Calculated properties

With HSE, we obtain for CsF₄Li₃ (space group P4/nmm, No. 129) a calculated least direct gap of 8.17 eV.
Calculations on CsLiWO4 (space group I-4) with r2SCAN0 yield a calculated least direct gap of 7.33 eV, a calculated band gap with spin-orbit coupling of 7.32 eV, a density of 4.52 g/cm³ and an energy above competing phases of -29 meV/atom.
Calculations on GaP2H3 (space group Cc) with HSE yield a calculated least direct gap of 3.53 eV.
Calculations on Ag₃KS₂ (space group P3̄m1, No. 164) with HSEsol yield a calculated least direct gap of 2.89 eV and a density of 4.32 g/cm³.